Compound; System; Method; Remark; Result
V_O defect in the interface region of a-Al₂O₃ on a-In₃GaZn₂O₈; 0.4 Å from interface 2 on the amorphous Al₂O₃ side; DFT (r2SCAN); "one site in one model; one charge is only metastable; includes a wider rearrangement of the stack; the same calculation in HSE06 missed its lab check"; transition level above valence band of amorphous In3GaZn2O8 (+1/0) 1.21 eV
extra H atom at an interstitial site near the amorphous HfO₂/amorphous In₃GaZn₂O₈ interface; 6.2 Å inside a-HfO₂ from interface 2, coordinated by 1 O (q = +1) or 3 Hf (q = -1); hybrid DFT (HSE06); "one site in one model; a metastable level; the H stays a proton, with its electrons on the stack's own atoms; a charge may be bound only by the small cell; this method missed its lab check"; "transition level above valence band of amorphous In3GaZn2O8 (0/-1) 1.87 eV; transition level below conduction band of amorphous In3GaZn2O8 (0/-1) 0.40 eV; transition level above valence band of amorphous HfO2 (0/-1) 1.77 eV; transition level below conduction band of amorphous HfO2 (0/-1) 3.79 eV"